First-principles data

According to DFT-r2SCAN, the (10-2) surface of Sc5Zr2Ta3Os10 [C2/m] has a work function of 4.40 eV.

At the DFT-r2SCAN level, the (001) surface of BaLaZr3Os2SnS [I4/mmm] shows a work function of 1.39 eV.